First-principles data

surface reaction Rh(CH2CHCH2)(CO)2_ads → Rh(CH2CHCH)(CO)2_ads + H_ads on Rh(211) with 1.9 × 10¹⁴ cm⁻² of preadsorbed CH2CHCH2, slab cell with a surface area of 1.07 nm² by r²SCAN+rVV10//rev-vdW-DF2 (remark: the same calculation in rev-vdW-DF2 missed its lab check on clean surfaces' barriers; the slab's lower magnetic state isn't used) → transition-state energy relative to the gas-phase reactant -3.82 eV, change in apparent activation energy relative to the clean surface, both measured from the gas phase 0.68 eV
dissociation of adsorbed SiH2Cl2 into adsorbed SiH2Cl and adsorbed Cl on the Si-terminated (10-12) surface of TaSi2 precovered with 9.2 Cl per nm², slab cell with a surface area of 1.53 nm² by r²SCAN+rVV10//rev-vdW-DF2 (remark: the same calculation in rev-vdW-DF2 missed its lab check on clean surfaces' barriers; the layer has a lower arrangement that the search missed; the surface itself rearranges; counts from the reactant's rearranged layer; the top may be too high, as its layer is in a higher form than the reactant's; may include a further rebuilding of the surface; the layer is metastable; only an estimate, as no saddle converged) → transition-state energy relative to the gas-phase reactant 2.66 eV
conversion of adsorbed Mo((CH3)3CN)2(N(CH3)2)2 into Mo((CH3)3CN)2(CH3NCH2)(N(CH3)2)* plus adsorbed H on Mo(321), NH precoverage 9.0 nm⁻², slab cell with a surface area of 1.67 nm² by rev-vdW-DF2 (remark: this method missed its lab check on clean surfaces' barriers; the layer rearranges into a higher form than its reference, and a lower one may exist; the search may have missed a lower arrangement of the layer; any barrier to entering the layer is left out) → transition-state energy relative to the gas-phase reactant -1.35 eV
the reaction Ir(CH2CHCH2)3* → Ir(CH2CHCH2)2(CH2CHCH)* + H* on Ir(111) precovered with 1.9 CH2CHCH2 per nm², 1.61 nm² cell by RPBE//rev-vdW-DF2 (remark: any barrier to entering the layer is left out) → transition-state energy relative to the gas-phase reactant 1.39 eV
reaction NiCp(NO)* → Ni(cyclo[CCHCHCHCH])(NO)* + H* on Si-terminated NiSi2(111) precovered with 7.8 Cl per nm², slab cell with a surface area of 1.15 nm² by RPBE//rev-vdW-DF2 (remark: the surface itself rearranges; the layer rearranges into a higher form than its reference, and a lower one may exist; any barrier to entering the layer is left out) → transition-state energy relative to the gas-phase reactant 3.85 eV
SiH3CH3* → CH3* + SiH3* step on Si-terminated tetragonal-phase WSi2(112) at an F pre-coverage of 16.9 nm⁻², slab cell with a surface area of 1.24 nm² by rev-vdW-DF2 (remark: this method missed its lab check on clean surfaces' barriers; the layer has a lower arrangement that the search missed; the barrier may be too high, as the path starts above the reactants' lowest state; the surface itself rearranges; counts from the reactant's rearranged layer; the top may be too high, as its layer is in a higher form than the reactant's; may include a further rebuilding of the surface; only an estimate, as no saddle converged) → transition-state energy relative to the gas-phase reactant 5.45 eV
the reaction Ru(chd)(CO)3* → Ru(chd)(CO)2* + CO* on Al-terminated RuAl(100) precovered with 1.2 chd per nm², 1.61 nm² cell, chd: 1,3-cyclohexadiene by rev-vdW-DF2 (remark: this method missed its lab check on clean surfaces' barriers; the saddle has no imaginary mode on a rigid slab; any barrier to entering the layer is left out; DFT didn't follow the whole path) → transition-state energy relative to the gas-phase reactant -0.43 eV
CH3OH* → CH3O* + H* on acac-precovered Ru(0001) (2.5 acac/nm²), 1.59 nm² cell, acac: acetylacetonate by rev-vdW-DF2 (remark: this method missed its lab check on clean surfaces' barriers; any barrier to entering the layer is left out) → transition-state energy relative to the gas-phase reactant -0.23 eV